Simulation summary

Ag4GaSn (C2/m), neutral B interstitial, 24-atom cell, from the pure elements by GGA-PBEsol => energy of formation 1.78 eV
tetragonal Tl$_{2}$MnSnTe$_{4}$ (I-42m) by optB88-vdW (remark: not the ground state) => max. atomic spin moment m$_{s}$ 4.393 Bohr magnetons
orthorhombic La$_{3}$Ga$_{3}$Ge (Imm2), neutral Ga antisite on the Ge site (Ga$_\text{Ge}$), 35-atom cell by r2SCAN+SOC => DOS near E$_{F}$ (about ±0.4 eV) 0.671 states/eV per atom
MgAg$_{2}$Cu, (100) thin film, about 10 Å thick ({110} on the underlying tetragonal axes) by HSE12s+SOC => DOS near E$_{F}$ (about ±0.2 eV) 0.302 states/eV per atom
rhombohedral perovskite LaCuO$_{3}$ by rMS-RPBEl => DOS near E$_{F}$ (about ±0.4 eV) 0.239 states/eV per atom
Pb4SnSSe4 (C2/m) by HSE => ΔE$_{f}$ -0.55 eV atom⁻¹
monoclinic Sr$_{2}$Ni$_{2}$Sn$_{2}$N (010) surface (C2/m), 10.4 Å film by HSE => vacuum work function 3.69 eV
tetragonal TaRhCu$_{2}$ (I-4m2), neutral Rh antisite on the Cu site (Rh$_\text{Cu}$) (site 1 of 2), 36-atom cell, from the pure elements by GGA-PBEsol => energy of formation -1.07 eV
NbMo2RuN4 (P3m1), neutral Ru-on-Mo antisite (site 2 of 2), 32-atom cell, from the pure elements by GGA-PBEsol => energy of formation 1.98 eV
orthorhombic TiNb$_{2}$Mo$_{3}$ (Cmm2) by r²SCAN => volume 16.5 A^3/atom
monoclinic Sr$_{4}$BiBr$_{5}$ (C2/m), neutral Br vacancy (V$_\text{Br}$) (site 3 of 3), 30-atom cell, from the pure elements by GGA-PBEsol => energy of formation 4.11 eV
Cu2CrS4 (I-42m) by r2SCAN+rVV10 => harmonic mean of the directional hole effective masses 0.730 m_0
tetragonal Ca$_{2}$Cu$_{3}$AlGe$_{4}$ (P-4m2) by optPBE-vdW => DOS near E$_{F}$ (about ±0.4 eV) 0.281 states/eV per atom
Ge4SeSTe2, sheet by rMS-RPBEl (remark: doubtful) => E$_{vac}$ − E$_{CBM}$ 3.36 eV
cubic Pt$_{3}$Al (Pm-3m), Pb-for-Al substitution (Pb$_\text{Al}$), 1 in 8 by GGA-PBEsol => substitutional energy 2.63 eV
trigonal In$_{7}$Sn$_{2}$ (P-31m), Sb-for-Sn substitution (Sb$_\text{Sn}$), 1 in 6 by r²SCAN => substitutional energy 0.12 eV